Q: What does DFT-LDA give for K2HfF6 [Fm-3m]?
A: The cell volume per atom is 15.1 Å^3/atom.

Q: What does DFT-LDA give for Ti4NbN5 [R-3m] (-1.5% uniaxial strain along [0001])?
A: The cell volume per atom is 9.3 Å^3/atom.

Task: estimate the PBE+D3(BJ) result for PbSiP2 [R3m] (+1.6% biaxial strain in the (0001) plane, other dimensions held).
Answer: E_strain 5.018 meV atom⁻¹ and half-trace of the in-plane stress tensor (compression negative) 1.906 GPa

In experiments on Au (Fm-3m), the bulk modulus is 173 GPa (fcc).
Q: What does RPBE give for Au?
A: The bulk modulus is 121 GPa.

Q: What does DFT (PBEsol) give for KLaMoO4 [P4/nmm] (remark: without LO-TO splitting)?
A: The ω_max(Γ) is 754 cm⁻¹.

Q: What does DFT (PBE) give for Cs2SeBr6 [Fm-3m]?
A: The calculated E_g is 1.89 eV.

Q: What does DFT (PBEsol) give for Cs2SnI6 double perovskite (remark: without LO-TO splitting)?
A: The ω_max(Γ) is 157 cm⁻¹.

Q: What does DFT (PBEsol) give for HfW2TiO8 [Pm] (at 8 GPa)?
A: The cell volume per atom is 11.0 Å^3/atom.